Simulation summary

hydroxylated hexagonal La2O3(0001), with 10.0 OH per nm², Cl atom (bonded to 3 La of the surface) of reacted Cl2 (split into 2 × Cl (on La)), coverage 0.83 per nm² by r2SCAN+rVV10 (remark: one of several forms of this termination; the surface is metastable, as it has a lower form; other products may be lower) -> minimum Cl–La bond distance to the substrate 3.00 angstrom, length of the longest bond from chlorine to surface lanthanum 3.14 angstrom, vertical offset Δz from the highest non-H atom of the pre-adsorption surface 0.4 angstrom